Computed values

[r2SCAN+rVV10] clean monoclinic HfO2(-111), reaction InMe3 → InMe2* + Me* (dissociative adsorption), computational cell spanning 1.31 nm^2 (remark: the saddle may be that of another motion; charges from the smooth valence density): summed Bader charge of the atoms from the gas phase at the TS = 0.13 e
[r2SCAN+rVV10 on rescaled rev-vdW-DF2 geometries] single Ga-for-Sc substitution in the terminating Sc plane of ScSi(010), unit-cell axes c < a < b (remark: the same calculation in rev-vdW-DF2 missed its lab check on pure metals; run without spin, though it may be magnetic; reference state: run without spin, though it may be magnetic): energy of the impurity at this site relative to the same kind of site 4.8 Å deep (negative means more stable here) = -0.98 eV
[rev-vdW-DF2//r2SCAN+rVV10] adsorbate-free Co(0001), reaction NMe2* → MeN=CH2* + H* (ligand's decomposition on a metal; following HNMe2 → NMe2* + H), 0.84 nm² simulation cell: energy barrier = 0.74 eV, Ea,rev = 0.70 eV
[LAK on r2SCAN geometries] a-InGaZnO (In:Ga:Zn = 5:1:3), O atom (bonded to 2 In and 2 Zn; 2.90 Å from the defect) at an O vacancy with one H 2.5 Å away (charge -1; as H on metal; the missing O was bonded to 2 In, 1 Ga and 1 Zn; the metals nearest to the vacant site are In at 1.8 Å, In at 1.9 Å, In at 2.7 Å, In at 3.3 Å and Ga at 3.6 Å) (remark: such values missed their lab check; a learned potential made the glass; it may ionize in a larger cell; metals trap two of the electrons, and in HSE06 such forms are almost never as stable as charge +1): electric quadrupole coupling constant C_Q of the O-17 nucleus = -1.70 MHz
[PBEsol on r2SCAN geometries] NiAl (Pm-3m), K migration by the vacancy mechanism, on Al's site, paired with a vacancy of Al (remark: not checked against measurements; activation energies built on it missed their lab check): barrier to long-range 3D migration = 2.52 eV, peak energy of the highest impurity–vacancy exchange step, measured from the most strongly bound impurity–vacancy pair = 2.52 eV
[r2SCAN meta-GGA] Lu-doped layered hexagonal GaN (33.3% of cation sites, layers held flat), in-plane lattice fixed to that of wurtzite (0001) at -2% biaxial strain, one Ga32Lu16N48 special quasirandom structure (remark: not checked against measurements): film energy relative to the wurtzite-type film = 433.0 meV per formula unit
[rev-vdW-DF2 with HSE06 band edges] ordered Ga0.875Al0.125As (F-43m), Y at the Ga position (YGa), ordered alloy, 24g site, 4 As nearest neighbours at a mean 2.46 Å, elemental reservoirs (remark: not checked against measurements): midgap formation energy = -0.10 eV, q minimizing the formation energy E_f(q) at EF = Eg/2 above the VBM = 0.00 e
[r2SCAN ΔSCF on r2SCAN+rVV10 geometries] bare InP(110), N atom (in C6H18N3Sn; bonded to 2 C and Sn) of reacted Sn(NMe2)4 (split into C6H18N3Sn (on In) and C2H6N (on P)), coverage 0.68 per nm² (remark: its lab check passed, but had no case like this; other products may be lower): EB(N 1s) (adsorbate-free surface E_vac = 0, calibrated to one experimental line) = 402.23 eV
[PBE0-D3(BJ)/SMD//B3LYP-D4] F⁻-induced Si–Si bond scission in the silicon model cluster SiH2F–SiH3 in water, 3 added explicit waters, c(etchant) = 1 mol/L, along the associative path (remark: this method missed its lab check; no saddle was found, so a constrained structure stands in for it): Gibbs energy of the third activated complex (Si-O bond forming) minus the summed Gibbs energies of the individual reactants at 25 °C = 66.9 kJ mol⁻¹
[transition-state theory with Eckart tunneling on ωB97M-V//ωB97X-D3(BJ)] protolytic elimination of HCl from MoCl2F2 + HF to form MoClF3 in the gas phase (remark: this method missed its lab check on rates): log10(k∞/cm³ molecule⁻¹ s⁻¹) at 100 °C = -18.8, log10(k∞/cm³ molecule⁻¹ s⁻¹) at 200 °C = -17.6, log10(k∞/cm³ molecule⁻¹ s⁻¹) at 300 °C = -16.8, log10(k∞/cm³ molecule⁻¹ s⁻¹) at 400 °C = -16.2
[ωB97M-V//ωB97X-D3(BJ)] the gas-phase dissociation Hf(GeH3)(NMe2)3⁺ → Hf(NMe2)3 + GeH3⁺ (remark: not checked against measurements): 0 K dissociation energy = 3.46 eV
[r2SCAN+rVV10] adsorbate-free Ir(111), reaction NH2* → NH* + H* (ligand's decomposition on a metal; following NH3 → NH2* + H), 1.02 nm² simulation cell: transition-state interatomic distance of the N–H bond broken in the reaction = 1.36 angstrom, lower bound on the TS imaginary frequency = 1151 1/cm
[HISS] S on Si's site near the interface of SiO2 on Si(001) (model 3), z = 3.7 Å into Si, with z = 0 at interface 1 (remark: one site in one model; the same calculation in HSE06 missed its lab check): Et − Ev (+1/0), Si = 1.02 eV
[r2SCAN+rVV10//rev-vdW-DF2] SiHCl2 adsorbed on Si-terminated NbSi2(10-12) precovered with 9.1 Cl per nm², 1.53 nm² cell (remark: the same calculation in rev-vdW-DF2 missed its lab check on clean surfaces; the surface itself rearranges; the layer rearranges into a higher form than its reference, and a lower one may exist; the layer has a lower arrangement that the search missed; the search may have missed a lower arrangement of the layer; may include a further rebuilding of the surface): formation energy w.r.t. HCl(g) + SiH4(g) + H2(g) = -1.64 eV
[r2SCAN+rVV10 on rev-vdW-DF2 geometries] (111) face of bare silver, ordered monolayer of the thiol C6HF5S (R-SH → RS* + ½ H2, R = pentafluorophenyl), 2.78 × 10¹⁴ molecules/cm², 1 per cell (remark: this kind of calculation missed its lab check; without the metal adatoms that real thiolates bind; such changes were mostly too negative): work function change upon coating = 0.76 eV
[G0W0@ωB97X-D3(BJ)//ωB97X-D3(BJ)] gaseous Mo(C2H4)(CO)4, name: tetracarbonyl(ethylene)molybdenum (remark: not checked against measurements): binding energy of occupied level 1, counted from the highest, with levels of like energy grouped = 7.8 eV, binding energy of occupied level 2, counted from the highest, with levels of like energy grouped = 8.0 eV, binding energy of occupied level 3, counted from the highest, with levels of like energy grouped = 8.4 eV, binding energy of occupied level 4, counted from the highest, with levels of like energy grouped = 11.1 eV, binding energy of occupied level 5, counted from the highest, with levels of like energy grouped = 13.5 eV, binding energy of occupied level 6, counted from the highest, with levels of like energy grouped = 13.6 eV
[r2SCAN ΔSCF on r2SCAN+rVV10 geometries] clean (0001) surface of ruthenium, C atom (bonded to H, 2 C and Mo; C-C 1.47 to 1.48 Å, C-Mo 2.23 Å) of intact adsorbed Mo(C6H6)2, θ = 0.99 nm⁻² (remark: not checked against measurements; partly dissociated, with a bond stretched by over 18%; at best metastable, as a reacted form is lower): core-level C 1s binding-energy shift (relative to C bonded to H, 2 C and Mo in gaseous Mo(C6H6)2, after adding the adsorbate-free surface's work function) = -1.23 eV, initial-state part of the C 1s shift (relative to C bonded to H, 2 C and Mo in gaseous Mo(C6H6)2, after adding the adsorbate-free surface's work function) = 1.14 eV, final-state (screening) part of the C 1s shift (relative to C bonded to H, 2 C and Mo in gaseous Mo(C6H6)2, after adding the adsorbate-free surface's work function) = -2.37 eV
[optB88-vdW on rev-vdW-DF2 geometries] hexagonal La2O3, clean (0001) surface, ordered monolayer of the thiol C4H10S (R-SH → RS* + H*, R = butyl, H* on a surface anion) (remark: this kind of calculation missed its lab check; at one density or more, includes a rearrangement of the surface): surface density that minimises the energy per adsorbed molecule (2.99, 3.74 and 4.99 compared) = 3.74 molecules/nm²
[optB86b-vdW on r2SCAN geometries] TaC (Fm-3m), Cr on Ta's site, rich limits set by the pure elements or spontaneous vacancies, ignoring other compounds (remark: not checked against measurements): heat of solution of bulk chromium at the Ta-rich limit = 0.96 eV, heat of solution of bulk chromium at the C-rich limit = 0.37 eV
[r2SCAN+rVV10] MgSiO3 in the amorphous state, reaction Si-O + HCl → Si-Cl + H-O of one molecule with one Si-O bond, pristine network, typical Si–O bond of 1.73 Å (attacked Si: 4 O, leaving O: 2 Si, 1 Mg at 120° and 132° to the bond) (remark: a learned potential made the glass): Bader charge on the attacked Si atom = 3.22 e, net atomic charge of the leaving O from Bader analysis = -1.65 e
[HSE06 at r2SCAN's lattice] hafnium silicate (HfSiO4) (I4_1/amd), B–P defect pair (BSi–PSi), charge 0, Cs symmetry, local vibrational mode: the highest of 6 (remark: its lab check passed, but had no case like this; may lie within the host's longitudinal optical band): harmonic frequency = 1149 1/cm
[HSE06 hybrid DFT] Si vacancy with added H near the interface of pseudomorphic Si0.75Ge0.25 on Si(001), z = 3.4 Å into Si, with z = 0 at interface 1 (remark: one site in one model; a nearby site is lower; a lower state of another sort isn't counted; not checked against measurements): binding energy (positive if bound) relative to interstitial H 6.8 Å into the Si (Fermi level at the VBM of Si0.75Ge0.25) = 1.93 eV, binding energy (positive if bound) relative to interstitial H 6.8 Å into the Si (Fermi level at mid-gap of Si0.75Ge0.25) = 2.39 eV
[HSE06 on r2SCAN geometries] amorphous InGaZnO4 of low density (5.53 g/cm³), O atom (bonded to 1 In, 1 Ga and 1 Zn; 2.93 Å from the defect) at an O vacancy with one H 4.3 Å away (charge +1; as H on metal; the missing O was bonded to 3 Ga and 1 Zn; the metals nearest to the vacant site are Ga at 2.1 Å, Zn at 2.2 Å, Ga at 2.4 Å, Ga at 2.5 Å and Ga at 3.1 Å) (remark: such values missed their lab check; a learned potential made the glass; the structure isn't a minimum in HSE06): electric quadrupole coupling constant C_Q of the O-17 nucleus = 5.87 MHz
[optB88-vdW on rev-vdW-DF2 geometries] (111) face of bare rhodium, ordered monolayer of the phosphonic acid C7H9O3P (R-PO(OH)2 → RPO3H* + ½ H2, R = benzyl), 4.6 × 10¹⁴ molecules/cm², 2 per cell (remark: this kind of calculation missed its lab check; such changes were mostly too negative; noisy by about 0.05 eV): work function change upon coating = -1.82 eV